Crystal & System & Method & Q$_{Bader}$ of Pd (ground state) [e] & Final-state partial charge on Pd from Bader analysis, including the charge of the core hole [e] \\
\hline
uncovered (111) face of palladium & surface Pd atom (bonded to 9 Pd, and to O of the adsorbate; 0.1 Å above the adsorbate-free surface's top heavy atom) beside intact adsorbed MeOH, θ = 0.95 nm⁻² & r²SCAN on r²SCAN+rVV10 geometries & 0.11 & 0.26 \\